| crystal | space group | theory | remark | energy of formation [eV per atom] |
|---|---|---|---|---|
| Fe2Pt3Mn2 | C2/m, monoclinic | PBEsol | not the ground state | -0.1 |
| AuLi2 | Pnma | MS-PBEl | - | -0.5 |